{"compound": "Pu2Os3Si", "space_group": "R-3m", "method": "r²SCAN", "minimum osmium–silicon bond distance d_min [angstrom]": 2.56, "minimum plutonium–osmium bond distance d_min [angstrom]": 2.98}
{"compound": "Tl3Bi2InSe6", "space_group": "C2/m", "method": "r2SCAN+rVV10", "minimum indium–selenium bond distance d_min [angstrom]": 2.78, "minimum bismuth–selenium bond distance d_min [angstrom]": 2.94, "minimum thallium–selenium bond distance d_min [angstrom]": 3.22}
{"compound": "Cs2Sc7CCl18", "space_group": "R-3", "method": "r2SCAN+rVV10", "minimum scandium–carbon bond distance d_min [angstrom]": 2.37, "minimum scandium–chlorine bond distance d_min [angstrom]": 2.48, "minimum cesium–chlorine bond distance d_min [angstrom]": 3.57}
{"compound": "HgSnBi2", "space_group": "P4/mmm", "method": "r2SCAN+rVV10", "minimum mercury–bismuth bond distance d_min [angstrom]": 3.35, "minimum tin–bismuth bond distance d_min [angstrom]": 3.35}
{"compound": "MnRuIr3", "space_group": "C2/m", "method": "r²SCAN", "first-neighbor distance r(Ir–Ir) [angstrom]": 2.64, "minimum manganese–iridium bond distance d_min [angstrom]": 2.67, "minimum ruthenium–iridium bond distance d_min [angstrom]": 2.67, "first-neighbor distance r(Ru–Ru) [angstrom]": 2.67}
{"compound": "Ba2CaMg", "space_group": "P4/mmm", "method": "r²SCAN", "minimum barium–magnesium bond distance d_min [angstrom]": 3.75, "minimum barium–calcium bond distance d_min [angstrom]": 4.25}
{"compound": "CaCuScS3", "space_group": "P21/m", "method": "r²SCAN", "minimum copper–sulfur bond distance d_min [angstrom]": 2.29, "minimum scandium–sulfur bond distance d_min [angstrom]": 2.56, "minimum calcium–sulfur bond distance d_min [angstrom]": 2.85}
{"compound": "Sr2Rh3Sn", "space_group": "R-3m", "method": "r²SCAN", "minimum rhodium–tin bond distance d_min [angstrom]": 2.70, "minimum strontium–rhodium bond distance d_min [angstrom]": 3.12}
{"compound": "Na2PdNpO6", "space_group": "R-3", "method": "r²SCAN", "minimum palladium–oxygen bond distance d_min [angstrom]": 1.99, "minimum neptunium–oxygen bond distance d_min [angstrom]": 2.04, "minimum sodium–oxygen bond distance d_min [angstrom]": 2.35}
{"compound": "Na3Mg2SbSe6", "space_group": "C2/m", "method": "r²SCAN", "minimum antimony–selenium bond distance d_min [angstrom]": 2.67, "minimum magnesium–selenium bond distance d_min [angstrom]": 2.75, "minimum sodium–selenium bond distance d_min [angstrom]": 2.96}
{"compound": "K2NaSnF8", "space_group": "P2/m", "method": "r²SCAN", "first-neighbor distance r(F–F) [angstrom]": 1.96, "minimum tin–fluorine bond distance d_min [angstrom]": 1.97, "minimum sodium–fluorine bond distance d_min [angstrom]": 2.28, "minimum potassium–fluorine bond distance d_min [angstrom]": 2.58}
{"compound": "KTlNiCl6", "space_group": "P-31c", "method": "r2SCAN+U+rVV10", "minimum nickel–chlorine bond distance d_min [angstrom]": 2.42, "minimum thallium–chlorine bond distance d_min [angstrom]": 2.60, "minimum potassium–chlorine bond distance d_min [angstrom]": 3.07}
{"compound": "Sr2Ir3", "space_group": "Cmce", "method": "r²SCAN", "first-neighbor distance r(Ir–Ir) [angstrom]": 2.59, "minimum strontium–iridium bond distance d_min [angstrom]": 3.17}
{"compound": "Tm3Pt2Ga9", "space_group": "Immm", "method": "r²SCAN", "first-neighbor distance r(Ga–Ga) [angstrom]": 2.46, "minimum platinum–gallium bond distance d_min [angstrom]": 2.53, "minimum thulium–gallium bond distance d_min [angstrom]": 2.98}
{"compound": "CaAgIn", "space_group": "P-62m", "method": "r²SCAN", "minimum silver–indium bond distance d_min [angstrom]": 2.88, "minimum calcium–silver bond distance d_min [angstrom]": 3.15}
{"compound": "Y4RhSb", "space_group": "P21/m", "method": "r²SCAN", "minimum yttrium–rhodium bond distance d_min [angstrom]": 2.68, "minimum yttrium–antimony bond distance d_min [angstrom]": 3.12}
{"compound": "C12H8Br2N4Ni", "space_group": "Fdd2", "method": "r2SCAN+rVV10", "minimum carbon–hydrogen bond distance d_min [angstrom]": 1.08, "minimum carbon–nitrogen bond distance d_min [angstrom]": 1.16, "first-neighbor distance r(C–C) [angstrom]": 1.38, "minimum nickel–nitrogen bond distance d_min [angstrom]": 2.07, "minimum nickel–bromine bond distance d_min [angstrom]": 2.54}
{"compound": "Ti2V4Fe3C3", "space_group": "C2/c", "method": "r²SCAN", "minimum vanadium–carbon bond distance d_min [angstrom]": 1.97, "minimum titanium–carbon bond distance d_min [angstrom]": 2.17, "first-neighbor distance r(Fe–Fe) [angstrom]": 2.52}
{"compound": "L12 YPt3", "method": "r²SCAN", "minimum yttrium–platinum bond distance d_min [angstrom]": 2.90}
{"compound": "CuZn4(TeO3)4Cl2", "space_group": "P-1", "method": "r²SCAN", "minimum copper–oxygen bond distance d_min [angstrom]": 1.89, "minimum tellurium–oxygen bond distance d_min [angstrom]": 1.89, "minimum zinc–oxygen bond distance d_min [angstrom]": 1.92, "minimum zinc–chlorine bond distance d_min [angstrom]": 2.41}
{"compound": "K2CrF5", "space_group": "Pnma", "method": "r2SCAN+U", "minimum chromium–fluorine bond distance d_min [angstrom]": 1.87, "minimum potassium–fluorine bond distance d_min [angstrom]": 2.62}
{"compound": "Sr2HfSnO6", "space_group": "P21/c", "method": "r²SCAN", "minimum tin–oxygen bond distance d_min [angstrom]": 2.06, "minimum hafnium–oxygen bond distance d_min [angstrom]": 2.07, "minimum strontium–oxygen bond distance d_min [angstrom]": 2.54}
{"compound": "CaCo4In6", "space_group": "I-42m", "method": "r²SCAN", "first-neighbor distance r(Co–Co) [angstrom]": 2.36, "minimum cobalt–indium bond distance d_min [angstrom]": 2.61, "minimum calcium–indium bond distance d_min [angstrom]": 3.25}
{"compound": "HfZr2Al4C6", "space_group": "R-3m", "method": "r²SCAN", "minimum aluminum–carbon bond distance d_min [angstrom]": 1.94, "minimum hafnium–carbon bond distance d_min [angstrom]": 2.34, "minimum zirconium–carbon bond distance d_min [angstrom]": 2.35}